{"formula": "Ca₂ErTaO₆(001) slab", "sg": "P2₁/c", "xc": "band alignment (HSE06, as a correction to r2SCAN)", "remark": "from the mean of two faces 1.2 eV apart; about 1.0 eV more on a face of like energy", "HSE06 limiting barrier height from GaAs at the most stable surface [eV]": 1.11}